Simulation summary

According to ωB97M-V//ωB97X-D3(BJ), the gas-phase formation of TiH4 and AlH2I from TiH3I and AlH3 via ligand exchange (remark: not checked against measurements) has a reaction enthalpy at 298 K of 39.0 kJ/mol, a Gibbs energy of reaction at 100 °C and 1 bar of 40.2 kJ/mol, a Gibbs energy of reaction at 200 °C and 1 bar of 40.4 kJ/mol, a Gibbs energy of reaction at 300 °C and 1 bar of 40.7 kJ/mol and a Gibbs energy of reaction at 400 °C and 1 bar of 41.0 kJ/mol.

At the PBE0-D3(BJ)//ωB97X-D3(BJ) level, PtCl2(CO) + PH3 → PtH(PH2)Cl2(CO) (gas phase, oxidative addition) (remark: the same calculation in ωB97M-V missed its lab check on transition metals' reaction enthalpies; a species has a lower, rearranged form; the bond is only partly broken in the product) shows a reaction enthalpy at 298 K of -92.0 kJ/mol.

According to PW6B95-D3(BJ)//ωB97X-D3(BJ), the gas-phase oxidative addition Ru(CO)4 + PH3 → RuH(PH2)(CO)4 (remark: the same calculation in ωB97M-V missed its lab check on transition metals' reaction enthalpies) has a reaction enthalpy at 298 K of -103.0 kJ/mol.

At the PBE0-D3(BJ)//ωB97X-D3(BJ) level, the gas-phase oxidative addition RhH(PF3)3 + H2 → RhH3(PF3)3 (remark: the same calculation in ωB97M-V missed its lab check on transition metals' reaction enthalpies) shows a reaction enthalpy at 298 K of -49.4 kJ/mol.

According to PW6B95-D3(BJ)//ωB97X-D3(BJ), the gas-phase protolysis GeClF3 + HF → GeF4 + HCl has a reaction enthalpy at 298 K of 8.8 kJ/mol.

According to PW6B95-D3(BJ)//ωB97X-D3(BJ), the gas-phase protolysis HfH2(CH3O)2 + H2 → HfH3(CH3O) + CH3OH (remark: the same calculation in ωB97M-V missed its lab check on transition metals' reaction enthalpies) has a reaction enthalpy at 298 K of 199.0 kJ/mol.

According to PBE0-D3(BJ)//ωB97X-D3(BJ), the gas-phase reaction between B(CH3)3 and CF3 yielding B(CH2)(CH3)2 and CHF3 by abstraction has a reaction enthalpy at 298 K of -35.5 kJ/mol.

At the PBE0-D3(BJ)//ωB97X-D3(BJ) level, the gas-phase reaction between MoO2Cl2 and GeH3 yielding MoO2Cl and GeH3Cl by abstraction (remark: the same calculation in ωB97M-V missed its lab check on transition metals' reaction enthalpies) shows a reaction enthalpy at 298 K of 6.7 kJ/mol.

According to PBE0-D3(BJ)//ωB97X-D3(BJ), the gas-phase abstraction Nb((CH3)3CN)(N(CH3)2)3 + CH3 → Nb((CH3)3CN)(CH3NCH2)(N(CH3)2)2 + CH4 (remark: the same calculation in ωB97M-V missed its lab check on transition metals' reaction enthalpies) has a reaction enthalpy at 298 K of -69.7 kJ/mol.

According to CCSD(T)//ωB97X-D3(BJ), the gas-phase formation of WH2(CH3)4 and AlH2(CH3) from WH(CH3)5 and AlH3 via ligand exchange (remark: not checked against measurements) has a reaction enthalpy at 298 K of -47.2 kJ/mol.

According to CCSD(T)//ωB97X-D3(BJ), the gas-phase formation of SiH4 and AlH2Br from SiH3Br and AlH3 via ligand exchange (remark: not checked against measurements) has a reaction enthalpy at 298 K of -80.2 kJ/mol.

At the ωB97M-V//ωB97X-D3(BJ) level, the gas-phase protolysis Ti(N(CH3)2)3Cp + N2H4 → Ti(N(CH3)2)2(NH2NH)Cp + HN(CH3)2 (remark: this method missed its lab check on transition metals' reaction enthalpies) shows a reaction enthalpy at 298 K of -9.2 kJ/mol, a Gibbs energy of reaction at 100 °C and 1 bar of -4.7 kJ/mol, a Gibbs energy of reaction at 200 °C and 1 bar of -4.3 kJ/mol, a Gibbs energy of reaction at 300 °C and 1 bar of -4.0 kJ/mol and a Gibbs energy of reaction at 400 °C and 1 bar of -3.9 kJ/mol.

According to ωB97M-V//ωB97X-D3(BJ), the gas-phase ligand transfer Nb(N(CH3)2)5 + SiH2Cl2 -> Nb(N(CH3)2)4Cl + SiH2ClN(CH3)2 (remark: not checked against measurements) has a reaction enthalpy at 298 K of -78.6 kJ/mol, a Gibbs energy of reaction at 100 °C and 1 bar of -95.0 kJ/mol, a Gibbs energy of reaction at 200 °C and 1 bar of -98.0 kJ/mol, a Gibbs energy of reaction at 300 °C and 1 bar of -100.8 kJ/mol and a Gibbs energy of reaction at 400 °C and 1 bar of -103.2 kJ/mol.

At the r2SCAN-D4//ωB97X-D3(BJ) level, Ga(CH3)2(NH2) + NH3 → Ga(CH3)(NH2)2 + CH4 (gas-phase protonolysis) shows a reaction enthalpy at 298 K of -52.2 kJ/mol.

At the r2SCAN-D4//ωB97X-D3(BJ) level, the gas-phase protolysis WH2Cp2 + CH3SH → WH(CH3S)Cp2 + H2 (remark: the same calculation in ωB97M-V missed its lab check on transition metals' reaction enthalpies) shows a reaction enthalpy at 298 K of -31.6 kJ/mol.

At the r2SCAN-D4//ωB97X-D3(BJ) level, VOCl3 + BCl3 → V(BCl2O)Cl4 (addition, gas phase) (remark: not checked against measurements) shows a reaction enthalpy at 298 K of 15.7 kJ/mol.

According to ωB97M-V//ωB97X-D3(BJ), MoI4 + N2H4 → Mo(NH2NH)I3 + HI (gas-phase protonolysis) (remark: this method missed its lab check on transition metals' reaction enthalpies) has a reaction enthalpy at 298 K of -12.4 kJ/mol, a Gibbs energy of reaction at 100 °C and 1 bar of -14.1 kJ/mol, a Gibbs energy of reaction at 200 °C and 1 bar of -15.3 kJ/mol, a Gibbs energy of reaction at 300 °C and 1 bar of -16.8 kJ/mol and a Gibbs energy of reaction at 400 °C and 1 bar of -18.6 kJ/mol.

According to r2SCAN-D4//ωB97X-D3(BJ), the gas-phase oxidative addition Rh(MeCp) + SiHCl3 → RhH(SiCl3)(MeCp) (remark: the same calculation in ωB97M-V missed its lab check on transition metals' reaction enthalpies; an atom bridges the metal and another atom in the product) has a reaction enthalpy at 298 K of -259.1 kJ/mol.

At the r2SCAN-D4//ωB97X-D3(BJ) level, RuOF3I + HI → RuOF2I2 + HF (gas-phase protonolysis) (remark: the same calculation in ωB97M-V missed its lab check on transition metals' reaction enthalpies) shows a reaction enthalpy at 298 K of -63.0 kJ/mol.

At the PW6B95-D3(BJ)//ωB97X-D3(BJ) level, the gas-phase protolysis RuO(NH2)F3 + NH3 → RuO(NH2)2F2 + HF (remark: the same calculation in ωB97M-V missed its lab check on transition metals' reaction enthalpies) shows a reaction enthalpy at 298 K of -37.9 kJ/mol.

According to PW6B95-D3(BJ)//ωB97X-D3(BJ), the gas-phase abstraction SiH(CH3)3 + Br → Si(CH3)3 + HBr has a reaction enthalpy at 298 K of 27.3 kJ/mol.

According to ωB97M-V//ωB97X-D3(BJ), the gas-phase protolysis NbCl2F3 + HCl → NbCl3F2 + HF (remark: this method missed its lab check on transition metals' reaction enthalpies) has a reaction enthalpy at 298 K of 30.1 kJ/mol, a Gibbs energy of reaction at 100 °C and 1 bar of 34.9 kJ/mol, a Gibbs energy of reaction at 200 °C and 1 bar of 36.2 kJ/mol, a Gibbs energy of reaction at 300 °C and 1 bar of 37.5 kJ/mol and a Gibbs energy of reaction at 400 °C and 1 bar of 38.7 kJ/mol.

According to PW6B95-D3(BJ)//ωB97X-D3(BJ), the gas-phase formation of RuHF4 and SiF(CH3)3 from RuF5 and SiH(CH3)3 via ligand exchange (remark: not checked against measurements) has a reaction enthalpy at 298 K of -239.7 kJ/mol.

At the ωB97M-V//ωB97X-D3(BJ) level, the gas-phase oxidative addition CuCp + CH3CH2I → Cu(C2H5)CpI (remark: this method missed its lab check on transition metals' reaction enthalpies; a species has a lower, rearranged form) shows a reaction enthalpy at 298 K of -75.6 kJ/mol, a Gibbs energy of reaction at 100 °C and 1 bar of -18.0 kJ/mol, a Gibbs energy of reaction at 200 °C and 1 bar of -1.7 kJ/mol, a Gibbs energy of reaction at 300 °C and 1 bar of 14.5 kJ/mol and a Gibbs energy of reaction at 400 °C and 1 bar of 30.7 kJ/mol.

At the PW6B95-D3(BJ)//ωB97X-D3(BJ) level, the silyl-transfer reaction Mo(CH2CHCH2)4 + SiH4 → Mo(CH2CHCH2)3(SiH3) + CH3CHCH2 in the gas phase (remark: not checked against measurements) shows a reaction enthalpy at 298 K of 6.3 kJ/mol.

According to ωB97M-V//ωB97X-D3(BJ), the gas-phase formation of NbH4Cl and BH2Cl from NbH3Cl2 and BH3 via ligand exchange (remark: not checked against measurements) has a reaction enthalpy at 298 K of 108.4 kJ/mol, a Gibbs energy of reaction at 100 °C and 1 bar of 99.8 kJ/mol, a Gibbs energy of reaction at 200 °C and 1 bar of 97.4 kJ/mol, a Gibbs energy of reaction at 300 °C and 1 bar of 94.9 kJ/mol and a Gibbs energy of reaction at 400 °C and 1 bar of 92.4 kJ/mol.

According to r2SCAN-D4//ωB97X-D3(BJ), the oxidative addition reaction Ir(Me-amd)(CO)2(g) + H2O(g) → IrH(Me-amd)(OH)(CO)2(g) (Me-amd: N,N'-dimethylacetamidinate) (remark: the same calculation in ωB97M-V missed its lab check on transition metals' reaction enthalpies) has a reaction enthalpy at 298 K of 6.3 kJ/mol.

According to PBE0-D3(BJ)//ωB97X-D3(BJ), the gas-phase oxidative addition RhCl3 + HBr → RhHBrCl3 (remark: the same calculation in ωB97M-V missed its lab check on transition metals' reaction enthalpies; a ground state's spin is unsure; a species has a lower, rearranged form) has a reaction enthalpy at 298 K of 5.3 kJ/mol.

At the ωB97M-V//ωB97X-D3(BJ) level, the gas-phase ligand exchange Ti(N(CH3)2)3Cp + Si2H6 → TiH(N(CH3)2)2Cp + CH3N(CH3)SiH2SiH3 (remark: not checked against measurements) shows a reaction enthalpy at 298 K of 27.4 kJ/mol, a Gibbs energy of reaction at 100 °C and 1 bar of 17.8 kJ/mol, a Gibbs energy of reaction at 200 °C and 1 bar of 15.3 kJ/mol, a Gibbs energy of reaction at 300 °C and 1 bar of 12.9 kJ/mol and a Gibbs energy of reaction at 400 °C and 1 bar of 10.4 kJ/mol.

According to PW6B95-D3(BJ)//ωB97X-D3(BJ), the gas-phase addition OsO4 + HBr → OsO3(OH)Br (remark: not checked against measurements) has a reaction enthalpy at 298 K of 46.1 kJ/mol.